DFT results

MoS₃SeTa (P3m1), neutral V_{S} defect (site 6 of 6), 36 atoms per supercell, pure elements as reference by SG4 (remark: doubtful: it includes the strain energy of another functional's geometry) => energy of formation 2.82 eV
BaPSc (P4/nmm), neutral V_{Sc} defect, 24 atoms per supercell, pure elements as reference by MACE-MPA-0 (machine-learned potential) => energy of formation 1.15 eV